{"formula": "RbCeScSe5", "sg": "Cmcm", "xc": "r2SCAN+rVV10 shifted to the HSE06 gap", "refractive index at 589 nm (along a)": 3.53, "refractive index at 589 nm (along b)": 3.57, "refractive index at 589 nm (along c)": 3.09}